Simulation summary

According to GGA-PBEsol, FrRbCu2Te2 [Cm] has a ΔE_f of -0.54 eV per atom.

According to N12-SX, the (100) surface of Rb2HgGeSe4 [I-4] (7.7 Å film) has an E_vac − E_VBM of 5.51 eV.

According to HSE, MgPb2Se3(10-10) [P-3m1] (film thickness 3.6 Å) has a γ_surf of 0.41 J/m².

At the DFT-LDA level, ZrPbO4(110) [I41md] (film thickness 9.8 Å) shows a calculated energy band gap of 1.32 eV.

At the DFT-LDA level, Cd2CuP2O8(001) [P-1] (film thickness 6.5 Å) (remark: doubtful: it includes the strain energy of another functional's geometry) shows a γ_surf of 0.48 J/m².

At the r²SCAN level, a neutral F vacancy (site 2 of 3) in Sc2InF7 [Cmmm] (30-atom cell) shows a total magnetic moment per cell of 1 Bohr magnetons and a largest on-site spin moment of 0.098 Bohr magnetons.

At the r²SCAN level, Na_K^0 in KNa2 [P63/mmc] (36-atom supercell, K-rich conditions) shows a ΔE_f of 0.19 eV.

According to HSE, Y4CN [Imma] has a calculated energy band gap of 0.00 eV.

According to r²SCAN+D3(BJ)-ATM, Sc_Mg^0 in MgSc2InN [P4/mmm] (30-atom supercell, elemental reference states) has a ΔE_f of -1.10 eV.

According to HISS, Sr2CoTcO6(100) [I4/m] (film thickness 5.5 Å) (remark: not the ground state; doubtful: this k-mesh is coarse for a metal) has an E_vac − E_VBM of 5.88 eV.

According to r²SCAN, Li substituting for Ag in LaYAgZn [F-43m] (1 in 8) has an a-axis lattice constant of 7.411 Å, a ⟨d⟩ from the doped site to its 8 NNs of 3.241 Å and a relative change in volume per atom of 0.138 %.

According to rev-vdW-DF2, AlIn3Se10 [P1] has a hole effective mass (harmonic mean over directions) of 1.181 m_e and an energy of mixing ΔE_mix (reference states: In2Se5 and Al2Se5, both in space group Cc) of 7.965 meV/atom.